[ωB97M(2) with measured sublimation enthalpies] the reaction Ru(acac)2(CO)2(g) + 2 H2(g) → Ru(s) + 9/2 C2H4(g) + 3 CO2(g), acac: acetylacetonate (remark: the same calculation in ωB97M-V missed its lab check): enthalpy of reaction at 298 K = 1.98 eV